First-principles data

clean Ru(0001) surface, C atom (in C6H18HfN3; bonded to 3 H and N; C-N 1.45 Å; one of 5 alike) of the adsorbed product of the step Hf(NMe2)4 → Hf(NMe2)3* + NMe2*, at a coverage of 0.99/nm²
functional: r²SCAN ΔSCF on r²SCAN+rVV10 geometries
remark: not checked against measurements; the product may have lower forms
initial-state part of the C 1s shift (relative to C bonded to 3 H and N in gaseous Hf(NMe2)4, a mean over 8 such atoms, after adding the adsorbate-free surface's work function): 2.02 eV

abstraction SiH₃N(CH₃)₂(g) + F(g) → SiH₃N(CH₂)(CH₃)(g) + HF(g)
functional: CCSD(T)//ωB97X-D3(BJ)
reaction enthalpy ΔHr (298 K): -182.7 kJ/mol

clean InAs(110), etch step (*As)(*Br)InBr2 → the surface without it + InBr3(g) (InBr3 leaving; once the site has reacted with 3 Br2), surface unit cell of 1.57 nm²
functional: r²SCAN+rVV10
ΔE_ZPE for the reaction to the separated products: -0.02 eV

GaN (gallium nitride), zinc–indium defect pair (ZnGa–InGa), charge 0, spin 1/2, about Cs symmetry, nucleus: Ga with 4 N at 1.93 to 1.96 Å, 5.04 Å from the atom with the most spin, mean of 2 alike
functional: r²SCAN on HSE06 geometries
remark: the isotropic part lacks core polarization; in a test radical the isotropic part was over 25% off the all-electron value
⁶⁹Ga isotropic hyperfine coupling: -17.6 MHz
axial hyperfine coupling constant b of ⁶⁹Ga (with A∥ = a + 2b): 2.25 MHz

wurtzite AlN [P63mc], Y on Al's site next to Zn on Al's site, charge +1, spin 1, about C1 symmetry, nucleus: Y with 5 N at 2.14 to 2.86 Å, part of the defect, 2.18 Å from the atom with the most spin
functional: HSE06
remark: the isotropic part lacks core polarization
smallest-magnitude principal component of A(⁸⁹Y): -5.58 MHz
⁸⁹Y principal hyperfine coupling constant (intermediate in magnitude): -6.09 MHz
yttrium-89 principal hyperfine coupling of greatest magnitude: -22.6 MHz

ordered Hf₀.₅Zr₀.₅O₂ [No. 7], scandium–carbon defect pair (ScHf–CO), polar orthorhombic phase, Hf and Zr in alternate (001) planes, charge +2, spin 1/2, on the O site with 1 Hf and 2 Zr at a mean 2.11 Å, about C1 symmetry, nucleus: Sc with 6 O at 2.04 to 2.17 Å and 1 C at 2.26 Å, part of the defect, 2.26 Å from the atom with the most spin
functional: HSE06
remark: not checked against measurements
scandium-45 quadrupole coupling constant (QCC): 20.6 MHz
asymmetry parameter η: 0.20

near-interface Ge dangling bond backed by three Ge, GeO₂ on Ge(110), 0.8 Å into the Ge from interface 2, total charge 0, reaction: Ge• + H2 → Ge-H + H
functional: RPBE
remark: one path at one site in one model; the released atom ends up bonded, not free; not checked against measurements
energy of the initial state with respect to the neutral dangling bond plus free H₂: 0.73 eV
TS energy referenced to the separated reactants, neutral dangling bond and gas-phase H₂: 2.14 eV
energy change from the isolated neutral dangling bond and gaseous H₂ to the final state: 1.26 eV

In-Ga-Zn oxide (amorphous, 1:3:2 metal atomic ratio), Ga atom (bonded to 4 O; 3.70 Å from the defect) at an O vacancy with one H 2.6 Å away (charge -1; as H on metal; the missing O was bonded to 1 Ga and 3 Zn; the metals nearest to the vacant site are Ga at 1.5 Å, Zn at 1.7 Å, Zn at 1.8 Å, Zn at 3.0 Å and Ga at 3.3 Å)
functional: r2SCAN
remark: not checked against measurements; a learned potential made the glass; metals trap two of the electrons, and in HSE06 such forms are almost never as stable as charge +1; without the cell's charged background, about 0.2 eV higher per unit of positive charge; with the core hole its sign may differ
initial-state chemical shift of the Ga 1s binding energy from its mean in the defect-free film: -0.05 eV
defect-induced initial-state shift in the Ga 1s binding energy of the same atom: -0.02 eV

Ni on Mo's site beside an adatom of H in free-standing monolayer 2H-MoS2
functional: dielectric-dependent range-separated hybrid r²SCAN
remark: such values missed their lab check
ε(+/0) − Ev: 0.87 eV
Ec − ε(+/0): 1.88 eV
ε(+1/0) − E_vac: -5.79 eV
ε(0/-) − Ev: 1.74 eV
Ec − ε(0/-): 1.02 eV
ε(0/-1) − E_vac: -4.92 eV

CH₂C(CH)O* dissociating to CH₂C(C)O* + H* on Al/Cu-terminated η2-CuAl(001) (b < c < a)
functional: harmonic transition-state theory on rev-vdW-DF2
remark: this method missed its lab check on barriers
base-10 logarithm of the forward reaction rate constant in s⁻¹ at 200 °C: -0.6
base-10 logarithm of the forward reaction rate constant in s⁻¹ at 300 °C: 1.8
base-10 logarithm of the forward reaction rate constant in s⁻¹ at 400 °C: 3.5
log10 of the reverse rate constant in s⁻¹ at 300 °C, per site at unit coverages: 5.2

AlP (F-43m) with Te on 6.25% of the P sites (1.5×10²¹ cm⁻³), periodic array of neutral dopants, at the undoped r2SCAN lattice, no spin-orbit coupling
functional: LAK on r²SCAN geometries
remark: not checked against measurements
shift of the lowest split CBM level upon doping: -0.390 eV
lowest-sublevel spectral weight of the split conduction band minimum (CBM): 33 %
shift of the second-lowest split CBM level upon doping: 0.029 eV
unfolding weight of the second CBM sublevel in order of increasing energy: 66 %

amorphous Ga-Zn-O with Ga:Zn = 5:1, Ga atom (bonded to 4 O; 2.72 Å from the defect) at interstitial H (charge -1; as a hydroxyl; nearest metals Ga at 2.5 Å, Zn at 2.5 Å, Ga at 2.6 Å, Ga at 2.7 Å and Ga at 2.9 Å)
functional: LAK on r²SCAN geometries
remark: such values missed their lab check; a learned potential made the glass; metals trap two of the electrons
C_Q(⁷¹Ga): -16.9 MHz

2H-stacked WS₂ (P63/mmc) in which nitrogen substitutes for 1% of the sulfur atoms (impurity density 3.7×10²⁰ cm⁻³), bulk layered structure, periodically repeated neutral impurities, r2SCAN+rVV10 lattice of the pure host, spin-orbit coupling not included
functional: TASK on r²SCAN+rVV10 geometries
remark: the same calculation in HSE06 missed its lab check; the mass is rough, as the band is strongly mixed
hole Drude effective mass: 0.813 mₑ
plasma energy Ep without background dielectric screening: 0.790 eV

an O vacancy with added S near the interface of amorphous ZrO2 on amorphous Al2O3, 0.1 Å into the amorphous Al2O3 from interface 1
functional: TASK
remark: one site in one model; a metastable level in HSE06; the defect moves or rebonds away from this site; includes a wider rearrangement of the stack; an unsure charge correction; the same calculation in HSE06 missed its lab check
ε(+5/+4) − E_VBM, a-ZrO₂: 0.58 eV

hydroxylated α-Al₂O₃(11̄02) with 4.1 terminal and 4.1 bridging OH per nm², ordered monolayer of the silanetriol C10H7F17O3Si (O-H* + R-Si(OH)3 → O-Si(OH)2R* + H2O, R = 1H,1H,2H,2H-perfluorodecyl), 2.74 × 10¹⁴ molecules/cm², 2 per cell
functional: BEEF-vdW on rev-vdW-DF2 geometries
remark: this kind of calculation missed its lab check; such changes were mostly too negative; the silanes aren't cross-linked
coating-induced vacuum level shift without band bending: 0.92 eV

gas-phase dissociative electron attachment e⁻ + PMe2(OtBu) → PMe(OtBu)⁻ + CH3
functional: CCSD(T)//ωB97X-D3(BJ)
remark: not checked against measurements
minimum energy thermochemically required for the reaction at 0 K: 2.48 eV

the reaction Zn(C2H5)2* → Zn(C2H5)* + C2H5* on Mo(110) precovered with 3.6 C2H5 per nm², 1.12 nm² cell
functional: rev-vdW-DF2
remark: this method missed its lab check on clean surfaces' barriers; the layer rearranges into a higher form than its reference, and a lower one may exist
ETS relative to the gas-phase reactant: -1.34 eV
change in transition-state energy from the clean surface, with both energies relative to the gas: 0.31 eV

clean C54-TiSi₂(001), surface Ti atom (bonded to 8 Si, and to N and Zr of the adsorbate; 0.2 Å above the adsorbate-free surface's top heavy atom) beside reacted ZrCp(NMe2)3 (split into C9H17N2Zr (on Si and Ti) and C2H6N (on Ti)), at a coverage of 0.64/nm²
functional: r²SCAN on r²SCAN+rVV10 geometries
remark: the thin slab distorts; the surface is metastable, as it has a lower form; other products may be lower
Bader effective charge of titanium in the ground state: 1.44 e
Bader charge of Ti with the core hole (hole charge included): 1.02 e

cubic SrTiO₃ (Pm-3m) doped with La on 12.5% of the Sr sites (2.1×10²¹ cm⁻³), without spin-orbit coupling, periodic arrangement of neutral dopant atoms, undoped bulk r2SCAN cell dimensions
functional: r2SCAN
remark: the same calculation in HSE06 missed its lab check; forms that distort the whole host were lower
calculated change in the gap between the host-like VBM and CBM on doping: 0.229 eV

otherwise H-covered Si(001)-2×1, band of the rock of CH3 bonded to Si (2 modes per cell) at the reacting site after the step SiH3CH3(g) → SiH3* + CH3* (at the two atoms of one dimer (bare Si and bare Si)), 2.4 nm² cell
functional: PBEsol
remark: not checked against measurements; the product may have lower forms; rough, from few k-points
infrared band strength per cell, summed over the two in-plane axes: 200 km/mol

face-centred cubic Ir(111) contact with a 7-atomic-layer rocksalt-structure TaN(111) interlayer, N-terminated, bottom/middle/top, surface cell ratio 4:3:4, ε_max = 0.7%, in-plane rotation of close-packed rows between adjacent crystals 30° (lower interface), 30° (upper interface), leads co-oriented
functional: r²SCAN + Landauer transport
remark: this method missed its lab check on sharp joins of pure metals; an idealized interface; sensitive to the Fermi level; a layer is distorted or partly rebuilt
areal resistance: 40.7 fΩ m²
average probability of electron reflection: 98.7 %
areal Landauer conductance: 0.02425 ×10¹⁵ S/m²

bare bixbyite In2O3(111), C atom (bonded to 3 H and C; C-C 1.52 Å) of intact adsorbed iPrOH, coverage 0.56 per nm²
functional: r²SCAN on r²SCAN+rVV10 geometries
Bader effective charge of carbon in the ground state: 0.02 e
Bader charge of C with the core hole (hole charge included): -1.12 e
extra electrons in the adsorbate's Bader volumes with the core hole relative to the ground state (overestimate of charge transfer): 0.11

near-interfacial V_O in an amorphous La₂O₃/SiO₂ bilayer, both layers amorphous, 5.8 Å deep in the a-SiO₂ layer measured from interface 2, bonded to 2 Si
functional: r2SCAN
remark: one site in one model; includes a wider rearrangement of the stack; not converged with the cell's size; an unsure charge correction; the same calculation in HSE06 missed its lab check
spacing of the (q/q−1) and (q+1/q) charge transition levels, U_eff = ε(q/q−1) − ε(q+1/q), at q = +1: -2.74 eV

ordered In₀.₅Ga₀.₅As, PKA on the In sublattice, CuAu-ordered zinc blende, PKA bonded to 4 As, 144-atom supercell, 0 K, recoil ≈3° off [1̄1̄1̄], 67° from the nearest bond direction, impact parameter 2.1 Å to the As atom 4.3 Å ahead, single trajectory at E_PKA = 9.09 eV
functional: r²SCAN molecular dynamics
remark: may be off, as a trajectory didn't conserve energy well
t(E_pot,max): 225.7 fs
PKA displacement magnitude Δr at maximum E_pot: 3.96 Å
shortest As-As interatomic distance in the supercell during the trajectory: 3.21 Å
As–Ga distance of closest approach in the simulation cell: 2.29 Å
As–In distance of closest approach in the simulation cell: 2.44 Å
shortest Ga-Ga interatomic distance in the supercell during the trajectory: 3.56 Å

gaseous PH2(NEt2), name: (diethylamino)phosphine
functional: binary-encounter-Bethe (BEB) theory on G0W0 levels//ωB97X-D3(BJ)
remark: not checked against measurements
E(σ_max) for electron-impact ionization: 70 eV

C-type yttrium oxide, nitrogen–aluminum defect pair (NO–AlY), charge +3, C1 symmetry, local vibrational mode: the 6th highest of 6
functional: r2SCAN
remark: may lie within the host's longitudinal optical band
fraction of the mode's kinetic energy localized on the defect's N atom: 0.31
fraction of the mode's kinetic energy on one O atom 1.51 Å from the defect N atom: 0.13
fraction of the mode's kinetic energy on one O atom 1.48 Å from the defect N atom: 0.12
fraction of the mode's kinetic energy on one O atom 1.78 Å from the defect Al atom: 0.09
fraction of the mode's kinetic energy localized on the defect's Al atom: 0.08
fraction of the mode's kinetic energy on one O atom 1.76 Å from the defect Al atom: 0.03

Si-Si + F complex at a regular bond near the Si₄O₅N₂/Si(001) interface, at a depth of 0.1 Å in amorphous Si₄O₅N₂ from interface 2
functional: HSE06
remark: one site in one model; its depth differs with its charge; this method missed its lab check
a_iso (29Si, atom with the most spin, q = 0): -358.0 MHz

rutile GeO2 (P42/mnm) with Mo on 4.17% of the Ge sites (1.5×10²¹ cm⁻³), periodic array of neutral dopants, at the undoped r2SCAN lattice, no spin-orbit coupling
functional: HSE06 on r²SCAN geometries
remark: not checked against measurements; one dopant per cell can't show mixed charge states
ratio of free-carrier concentration in the host bands to dopant concentration: 0.00

In-Ga-Zn oxide (amorphous, 3:1:1 metal atomic ratio), O atom (bonded to 4 In; 2.64 Å from the defect) at an O vacancy (charge +2; the missing O was bonded to 3 In and 1 Zn; nearest metals In at 2.5 Å, In at 2.6 Å, Zn at 2.7 Å, In at 2.9 Å and In at 3.4 Å)
functional: r2SCAN
remark: not checked against measurements; a learned potential made the glass; without the cell's charged background, about 0.2 eV higher per unit of positive charge; with the core hole its sign may differ
initial-state chemical shift of the O 1s binding energy from its mean in the defect-free film: 0.57 eV
defect-induced initial-state shift in the O 1s binding energy of the same atom: 0.41 eV

an adatom of Si on free-standing monolayer InSe
functional: rev-vdW-DF2
remark: the same atoms are lower as another defect; not checked against measurements
formation energy when neutral (from diamond-structure Si): 2.89 eV

reaction Cu(iPr-amd)* → Cu(CH3CH(CH3)NC(CH3)NC(CH3)CH3)* + H* on Al/Cu-terminated θ-CuAl2(101), iPr-amd: N,N'-diisopropylacetamidinate
functional: rev-vdW-DF2
remark: this method missed its lab check
activation barrier relative to the adsorbed reactant: 1.51 eV
ETS relative to the gas-phase reactant: -2.96 eV

gas-phase ligand exchange Hf(N(CH3)2)3Cp + Al(CH3)3 → Hf(N(CH3)2)2(CH3)Cp + Al(N(CH3)2)(CH3)2
functional: transition-state theory with Eckart tunneling on ωB97M-V//ωB97X-D3(BJ)
remark: not checked against measurements; part of the path wasn't followed, so the barrier may be higher; overstated, as the saddle lies below the reactants
log₁₀[k∞(100 °C)/(cm³ molec⁻¹ s⁻¹)]: -14.0
log₁₀[k∞(200 °C)/(cm³ molec⁻¹ s⁻¹)]: -14.5
log₁₀[k∞(300 °C)/(cm³ molec⁻¹ s⁻¹)]: -14.7
log₁₀[k∞(400 °C)/(cm³ molec⁻¹ s⁻¹)]: -14.9